DFT results

We ran LDA on rescaled PBEsol geometries on the step along [-111] on the (211) surface of Mo (space group Im-3m) (unreconstructed, one layer high, from the vicinal (734) surface with terraces 15.5 Å wide) (remark: the same calculation in r2SCAN+rVV10 missed its lab check) and found that its step formation energy per period is 190 meV and its step formation energy per length is 70.5 meV/Å.
When S trapped at a vacancy of Al in nickel monoaluminide (NiAl) (space group Pm-3m, #221) (S with 8 Ni and 6 Al neighbors) is calculated with DFT-r2SCAN, the shortest S-Ni distance is 2.45 Å, the shortest S-Al distance is 2.92 Å and the distance of S from the nearest ideal Al site (a vacated one) is 0.00 Å.
We ran DFT-PBEsol on ZrBe5 (space group P6/mmm, #191) (r2SCAN-relaxed structure) and found that its ballistic conductance per area (across the (0001) plane) is 0.364 ×10¹⁵ S/m², its ballistic conductance per area (across the (10-10) plane) is 0.374 ×10¹⁵ S/m², its ballistic conductance per area (across the (11-20) plane) is 0.373 ×10¹⁵ S/m² and its ballistic conductance per area (across the (10-11) plane) is 0.380 ×10¹⁵ S/m².
We ran r²SCAN+rVV10 on a surface Si atom (bonded to 4 Ni and Si, and to C of the adsorbate; 0.1 Å above the adsorbate-free surface's top heavy atom; one of 2 alike) beside reacted RuCp2 (rearranged) on bare NiSi(010), in the setting Pnma, whose b is the shortest axis (coverage 0.89 per nm²) (remark: the thin slab distorts; the surface is metastable, as it has a lower form; other products may be lower) and found that its shortest bond length Si-Ni is 2.26 Å, its longest bond length Si-Ni is 2.40 Å, its bond length Si-Si is 2.47 Å and its bond length Si-C (to the adsorbate) is 1.92 Å.
We ran TASK on interstitial H near the SiO2/Si(110) interface (interface 1, 1.5 Å deep in Si, 2 bonded Si neighbours when charged +1, 1 when charged -1) (remark: one site in one model; shallow levels aren't counted; its depth differs with its charge) and found that its stable charge with the Fermi level at the VBM of Si is 1 e and its stable charge with the Fermi level at the CBM of Si is -1 e.
When an O atom (bonded to 1 In, 1 Ga and 1 Zn; 3.17 Å from the defect) at an O vacancy (charge 0; the missing O was bonded to 1 In, 1 Ga and 1 Zn; nearest metals Zn at 1.6 Å, Ga at 1.9 Å, In at 1.9 Å, Ga at 2.6 Å and Ga at 3.0 Å) in amorphous InGaZnO4 is calculated with DFT-r2SCAN (remark: such values missed their lab check; a learned potential made the glass), the quadrupole coupling C_Q of ¹⁷O is 5.15 MHz and the field-gradient asymmetry η is 0.88.
We ran optB88-vdW//rev-vdW-DF2 on the reaction AlH(hfac)* → Al(hfac)* + H* on Al-terminated θ-CuAl2(001) (hfac: hexafluoroacetylacetonate) (remark: this method puts whole depositions too far uphill) and found that its reaction energy (each species adsorbed separately) is 0.78 eV.
We ran r²SCAN + transition-state theory with r²SCAN vibrations on ZrSi2 (space group Cmcm) (0.2 at.% excess Zr) (remark: this method missed its lab check on diffusion in compounds; a lower path may exist) and found that its Arrhenius activation energy at 300 °C of the net-transport (not tracer) diffusivity of Zr (along c) is 2.04 eV, its log10 of the net-transport (not tracer) diffusivity of Zr in cm²/s at 100 °C (along c) is -35.5, its log10 of the net-transport (not tracer) diffusivity of Zr in cm²/s at 300 °C (along c) is -25.9, its log10 of the net-transport (not tracer) diffusivity of Zr in cm²/s at 400 °C (along c) is -23.3, its prefactor of the net-transport (not tracer) diffusivity of Zr (along c) is 9e-09 cm²/s and its activation volume of the net-transport (not tracer) diffusivity of Zr (along c) is -1.43 atomic volumes.
When a pair of scandium atoms replacing aluminum at the 180-degree domain wall on (21-30) in wurtzite AlN (stepped IDB* (a kink each 2½ cells), propagating through movement of those kinks, net defect charge 0, defect coordinates (0.333, 0.667, 0) and (-0.667, 0.667, 0) referred to the cell of the nonpolar parent phase, one defect in each 82 Å² of wall) is calculated with HSE06 on r²SCAN+rVV10 geometries (remark: not checked against measurements), the highest overall climb for the wall to pass the defect (easier direction) is 1.115 eV, the highest overall climb for the wall to pass the defect (harder direction) is 1.155 eV and the barrier for the same area of wall without the defect is 1.011 eV.
We ran r²SCAN+rVV10//rev-vdW-DF2 on *NH3 → *NH2 + *H on Ru(0001) predosed with oxygen to 11.8 atoms nm⁻² (in-plane cell area 1.02 nm²) (remark: not checked against measurements) and found that its reaction energy (each species adsorbed separately) is 1.27 eV.
We ran transition-state theory on optB88-vdW//r²SCAN+rVV10 on the reaction imidazole → C3H3N2* + H* (by C-H scission, on the surface's metal atoms) on clean (100) surface of TiN (1.16 nm² supercell, gas pressure 10 Pa) (remark: r2SCAN+rVV10 missed its lab check on sticking probabilities; its electronic state is in doubt) and found that its Arrhenius activation energy of the reaction from the adsorbed state (250 °C) is 0.97 eV, its log10 of the rate constant of the reaction from the adsorbed state in s⁻¹ (250 °C) is 3.2, its log10 of the reverse rate constant in s⁻¹ (250 °C) is 5.4 and its log10 of the reaction probability per collision (250 °C) is -3.9.
We ran transition-state theory on r²SCAN+rVV10 on the reaction O-[C3H9Si]* + MoO2Cl2 → O-MoO2Cl* + [C3H9Si]Cl at a full inhibitor layer of (dimethylamino)trimethylsilane (bound by SiMe3(NMe2) + H* → SiC3H9* + C2H7N; 2.8 per nm²), less one molecule per cell, on amorphous SiO2 with 4.1 OH per nm² (1.45 nm² cell, gas at 10 Pa) (remark: not checked against measurements; one patch of a glass that a learned potential made; the slab has a lower form; with estimated vibrations) and found that its log10 of the net rate per site in s⁻¹, ignoring competing reactions (250 °C) is -9.2, its log10 of the net rate per site in s⁻¹, ignoring competing reactions (400 °C) is -7.2 and its log10 of the net rate per site in s⁻¹, ignoring competing reactions (550 °C) is -5.9.